formula	space group	case	method	remark	result
Mg2CdZnTe4	R3m	-	DFT (PBEsol)	-	elastic Debye temperature θD 180.8 K
BaSr2Fe2PbO9	P-3m1	-	DFT (PBEsol)	doubtful: the cell and its end members may not have kept one structure	Ba3Fe2PbO9–Sr3Fe2PbO9 mixing energy (P-3m1 endmembers as reference) 8.819 meV per atom
MgLa2Ni3Sb4	P-4m2	V(Sb) (q = 0) center (site 1 of 3), 30-atom cell	PBEsol+DMFT	-	largest persistent d-electron local moment in the paramagnet 0.090 μB; largest equal-time local magnetic moment of any d shell 0.948 μB
TiTaAl2C4	C2/m	(010) facet, 4.6 Å film	DFT (PBEsol)	-	surface energy 3.08 J m-2
MgYPdAg	F-43m	-	HSE06 hybrid DFT	-	DOS near EF (about ±0.2 eV) 0.571 states/eV per atom; Fermi velocity averaged over the Fermi surface 6.846 10⁵ m/s
BaAgSi	P63/mmc	(11-20) facet, 4.4 Å film	r2SCAN meta-GGA	-	average distance from each atom to its closest neighbor 2.727 Å; film thickness (nucleus to nucleus) 2.385 Å; shortest interatomic distance 2.375 Å
Cs2Rh2SeS3	Cm	-	r2SCAN meta-GGA	-	theoretical band gap 1.21 eV
TaAg4	I4/m	-	SevenNet-0 (machine-learned potential)	-	K0 111 GPa
RhCo5Ni	Cm	-	r2SCAN meta-GGA	-	net magnetic moment μ 1.51 μB per atom
Sc4As3Se	Pm-3m	Br(Se) center, 1 in 4	WC	-	DOS near EF (about ±0.4 eV) 0.291 states/eV per atom
TiVAs	P4/nmm	(100) facet, 8.9 Å film	DFT-LDA	-	DOS near EF (about ±0.2 eV) 0.932 states/eV per atom
LaZnRhGe2	I-4m2	V(Ge) (q = 0) center, 25-atom cell	r2SCAN meta-GGA	-	mean outward NN displacement Δr around the defect -0.388 Å; maximum host-atom displacement Δr_max 1.796 Å
LaRhAsF	P4/nmm	-	AM05	doubtful: the average over energy may be far from the value at the Fermi level itself, and can even change the other way	DOS near EF (about ±0.2 eV) 0.490 states/eV per atom
L11 PtCu	R-3m	Mg(Cu) center, 1 in 16	DFT (PBEsol)	-	DOS near EF (about ±0.4 eV) 0.500 states/eV per atom
Sc2PTe2	R-3m	-	rVV10	-	average volume per atom 25.8 Å³/atom
RhZnSb	F-43m	-	rev-vdW-DF2	-	DOS near EF (about ±0.4 eV) 0.560 states/eV per atom